Calculated properties

compound & space group & method & remark & computed band gap [eV] \\
\hline
NaAgFeF$_{6}$ & P4$_{2}$nm & DFT-HSE06 & - & 1.99 \\
AgCrCl6 & C2/m & DFT-HSE06 & - & 0.00 \\
KBa$_{2}$MnCl$_{8}$ & P-1 & DFT-HSE06 & - & 2.04 \\
Ba$_{2}$CdP$_{2}$ & Cmc2$_{1}$ & DFT-HSE06 & - & 1.40 \\
Ra$_{2}$AmMoO$_{6}$ & Fmmm & r2SCAN+U & - & 0.00 \\
Li$_{4}$Ca$_{3}$Sn$_{2}$N$_{6}$ & C2/m & DFT-r2SCAN & - & 1.82 \\
NpNb$_{2}$O$_{8}$ & C2/m & DFT-r2SCAN & - & 1.38 \\
RhIrTe$_{4}$ & P2/m & DFT-HSE06 & - & 0.00 \\
URa$_2$S$_4$ & Pbam & DFT-HSE06 & - & 2.55 \\
NdPmO2S & P3m1 & DFT-HSE06 & 4f levels left out & 3.95 \\
ScPdPtAg & Pmmm & DFT-r2SCAN & - & 0.00 \\
Y$_{3}$ScTe$_{4}$ & Cmmm & DFT-HSE06 & - & 0.00 \\
BaPd$_{5}$Ge$_{3}$ & Cmcm & DFT-HSE06 & - & 0.00 \\
K$_{2}$CaCd$_{2}$S$_{4}$ & C2/m & DFT-HSE06 & - & 2.71 \\
Li$_{2}$Ba$_{2}$NpS$_{5}$ & C2/m & DFT-r2SCAN & - & 1.44 \\
BiCrIrO6 & P42nm & DFT-HSE06 & - & 0.42 \\